1. trigonal V$_6$PN$_2$ [P$\bar{3}$1m], P$\bar{3}$1m-type order, 33% pairs of dissimilar atoms: LDA density 6.007 g/cc, average nearest-neighbor distance ⟨d$_{NN}$⟩ 1.995 Å, cell parameter a 4.892 Å, c-axis lattice parameter 9.726 Å
2. orthorhombic GeSnO$_3$ [Amm2]: GGA-PBE density 5.720 g/cc, average nearest-neighbor distance ⟨d$_{NN}$⟩ 1.985 Å, cell parameter a 4.015 Å, lattice constant b 5.830 Å, c-axis lattice parameter 5.936 Å, average nearest-neighbor distance at the 5-coordinate Ge site 2.346 Å
3. ZrSi3C2Ge2 [P3m1]: GGA-PBEsol density 4.226 g/cc, average nearest-neighbor distance ⟨d$_{NN}$⟩ 2.140 Å, cell parameter a 3.636 Å, c-axis lattice parameter 11.84 Å, average nearest-neighbor distance at the 4-coordinate Zr site 2.182 Å
4. Sc4BN5 [C2/m]: GGA-PBEsol density 4.233 g/cc, average nearest-neighbor distance ⟨d$_{NN}$⟩ 2.065 Å, cell parameter a 10.16 Å, lattice constant b 2.987 Å, c-axis lattice parameter 7.481 Å, cell angle beta (conventional cell) 115.8 degrees
5. rhombohedral CuInBr$_4$ [R$\bar{3}$m]: GGA-PBEsol density 5.193 g/cc, average nearest-neighbor distance ⟨d$_{NN}$⟩ 2.360 Å, cell parameter a 5.687 Å, c-axis lattice parameter 17.05 Å, average first-shell bond length around the Br site 3.059 Å
6. TiWN2 [P3m1]: r²SCAN density 10.80 g/cc, average nearest-neighbor distance ⟨d$_{NN}$⟩ 2.139 Å, cell parameter a 2.872 Å, c-axis lattice parameter 16.77 Å
7. CdMnSe2 [P3m1]: GGA-PBEsol density 5.133 g/cc, average nearest-neighbor distance ⟨d$_{NN}$⟩ 2.539 Å, cell parameter a 4.220 Å, c-axis lattice parameter 6.824 Å, average nearest-neighbor distance at the 4-coordinate Mn site 2.529 Å
8. tetragonal PtFe [I4$_1$/amd]: GGA-PBEsol density 15.49 g/cc, average nearest-neighbor distance ⟨d$_{NN}$⟩ 2.646 Å, cell parameter a 3.742 Å, c-axis lattice parameter 7.680 Å, average nearest-neighbor distance at the 12-coordinate Pt site 2.669 Å [experimental value: PtFe (tetraferroplatinum, tetragonal, P4/mmm): density = 15.16 g/cm³]